DFT results

1. gas-phase dissociation SiMe2Cl2⁻ → SiMeCl2⁻ + CH3: ωB97M-V//ωB97X-D3(BJ) (remark: not checked against measurements; the ion is at best metastable) dissociation energy at 0 K 1.58 eV
2. gas-phase release of a singly charged chlorine cation from Sn(SiCl₃)Cl₃⁺ to form Sn(SiCl₃)Cl₂: ωB97M-V//ωB97X-D3(BJ) (remark: not checked against measurements) dissociation energy at 0 K 6.73 eV
3. gas-phase dissociation Si(NMe2)2(OEt)⁺ → Si(NMe2)(OEt) + NMe2⁺: ωB97M-V//ωB97X-D3(BJ) (remark: not checked against measurements; a ground state's spin is unsure; the ion is taken intact, though it has a lower isomer) dissociation energy at 0 K 5.45 eV
4. gas-phase dissociation LaCl2(OiPr)⁻ → LaCl2 + OiPr⁻: ωB97M-V//ωB97X-D3(BJ) (remark: not checked against measurements) dissociation energy at 0 K 4.31 eV
5. dissociation of gaseous ScH₂(OH)⁻ into ScH₂ and OH⁻: ωB97M-V//ωB97X-D3(BJ) (remark: not checked against measurements) dissociation energy at 0 K 4.38 eV
6. reaction CFI⁺(g) → CF⁺(g) + I(g): ωB97M-V//ωB97X-D3(BJ) (remark: not checked against measurements) dissociation energy at 0 K 1.62 eV
7. the gas-phase dissociation SnBrI⁻ → SnI + Br⁻: ωB97M-V//ωB97X-D3(BJ) (remark: not checked against measurements) dissociation energy at 0 K 1.79 eV
8. gas-phase dissociation Hf(NMe2)(OH)⁺ → Hf(OH)⁺ + NMe2: ωB97M-V//ωB97X-D3(BJ) (remark: not checked against measurements; spin-contaminated) dissociation energy at 0 K 4.10 eV